Calculated properties

r²SCAN gives the molybdenum technetium silicide Mo2TcSi (P42/mmc) a bulk elastic modulus of 275 GPa.
r²SCAN gives intermetallic ZrRhIn (P-62m) a bulk elastic modulus of 134 GPa.
r²SCAN gives intermetallic BaMg2Cd4 (Pnma) a bulk elastic modulus of 41 GPa.
GGA-PBEsol gives the magnesium zirconium nitride MgZr3N4 (P63/mmc) a bulk elastic modulus of 222 GPa.
r²SCAN gives the hafnium zirconium aluminum silicide HfZrAl5Si (Pmma) a bulk elastic modulus of 111 GPa.
r2SCAN+rVV10 predicts that pyrite-type CdSe2 (Pa-3) has a bulk elastic modulus of 60 GPa.
r²SCAN gives Mn5GeO12 (Cmmm) a bulk elastic modulus of 255 GPa.
r²SCAN gives CaLaO(O2)F (Cm) a bulk elastic modulus of 90 GPa.
r2SCAN+rVV10 predicts that Cu2WTe4 (I-42m) has a bulk elastic modulus of 26 GPa.
r²SCAN gives the palladium tin arsenide Pd4SnAs (Pnma) a bulk elastic modulus of 145 GPa.
r²SCAN gives the praseodymium bismuth hafnium oxide PrBiHf2O7 (Cc) a bulk elastic modulus of 115 GPa.
r²SCAN gives InAlTe2 (R3m) a bulk elastic modulus of 17 GPa.
r²SCAN gives the strontium aluminum silicide SrAl3Si (I4mm) a bulk elastic modulus of 61 GPa.
r²SCAN gives YSb3Se6 (P21/m) a bulk elastic modulus of 23 GPa.
r2SCAN+rVV10 predicts that CaSn4Te5 (P4/mmm) has a bulk elastic modulus of 46 GPa.
r²SCAN predicts that CuCoSe2S2 (P21/c) has a bulk elastic modulus of 91 GPa.
r²SCAN gives the iron cobalt silicide FeCo2Si6 (P-3m1) a bulk elastic modulus of 179 GPa.
r²SCAN gives tungsten disilicide (P2/m) a bulk elastic modulus of 235 GPa. In the lab, WSi2 (I4/mmm) shows a bulk modulus of 222 GPa.
r²SCAN gives the barium strontium oxide BaSr3O4 (R-3) a bulk elastic modulus of 87 GPa.
GGA-PBEsol gives Mg2NiCuGeP (Pmm2) a bulk elastic modulus of 97 GPa.
r²SCAN predicts that the scandium zirconium vanadium oxide ScZrV2O6 (R3) has a bulk elastic modulus of 197 GPa.
r²SCAN gives the zinc beryllium telluride ZnBeTe2 (Pna21) a bulk elastic modulus of 54 GPa.
r2SCAN+rVV10 gives Ba(IO3)2 (Pbcn) a bulk elastic modulus of 41 GPa.
r²SCAN predicts that intermetallic Gd2Fe3Ni7 (P2/m) has a bulk elastic modulus of 146 GPa.
r²SCAN gives the cesium strontium bismuth oxide CsSrBiO3 (P213) a bulk elastic modulus of 31 GPa.
GGA-PBEsol predicts that AcNiGe3 (I4mm) has a bulk elastic modulus of 98 GPa.
r²SCAN gives Sc2TiB4S (P-6m2) a bulk elastic modulus of 186 GPa.
r²SCAN gives Ba7Bi6InO21 (R-3) a bulk elastic modulus of 123 GPa.
r²SCAN predicts that thallium monoselenide (I4/mmm) has a bulk elastic modulus of 44 GPa. Experimentally, TlSe (TlSe type (TlSe I), I4/mcm) has a bulk modulus of 26.8 GPa (polycrystal, 298 K, high-pressure X-ray diffraction).
r2SCAN+rVV10 gives AlSb3O6 (P21) a bulk elastic modulus of 33 GPa.
r2SCAN+rVV10 gives SiS2F12 (R-3) a bulk elastic modulus of 16 GPa.
r2SCAN+rVV10 gives HgGeSe3 (P2221) a bulk elastic modulus of 31 GPa.